Simulation summary

Formula & Method & P-P distance in the transition state (breaking bond) [Å] & Magnitude of the transition state's imaginary frequency (rigid slab) [cm-1] & Net Bader charge on the adsorbate in the transition state [e] & Zero-point correction to the forward barrier [eV] \\
\hline
the reaction P2* → 2 P* on Si-terminated Mo3Si(110) & rev-vdW-DF2 & 3.70 & 103 & -1.39 & -0.01 \\